{"formula": "TiSi2", "sg": "Fddd, No. 70", "case": "free-standing (010) nanofilm (thickness 1.24 nm), ordered oxygen adatoms on the upper surface at 4.9 per nm², 18 atomic planes, both surfaces ending in silicon and cut 0.72 Å above the nearest underlying titanium plane, axes a, b, c in order of increasing length", "xc": "r²SCAN", "O height above the topmost atom of the film [Å]": 0.80, "shortest O(ads)–Si interatomic distance [Å]": 1.66, "shortest O(ads)–Ti interatomic distance [Å]": 1.86}
{"formula": "MoSi2", "sg": "I4/mmm, No. 139", "case": "free-standing (101) nanofilm (thickness 1.19 nm), 12-atomic-layer slab, Si-terminated on both sides, unrelaxed spacing of 0.99 Å to the subsurface Mo layer, ordered O adlayer of 7.4 atoms/nm² on the top surface", "xc": "r²SCAN", "O height above the topmost atom of the film [Å]": 0.81, "shortest O(ads)–Si interatomic distance [Å]": 1.61}